DFT results

Q: What does r2SCAN give for monoclinic Pb3Cd2Se5 [C2/m, No. 12] (ε_biax = -1% in the (001) plane)?
A: The cell parameter a is 13.06 Å, the length of lattice vector b is 6.005 Å, the lattice parameter c is 9.400 Å, the density is 7.752 g/cm^3, the mean nearest-neighbor separation is 2.853 Å and the minimum distance from Cd to its nearest neighbors is 2.760 Å.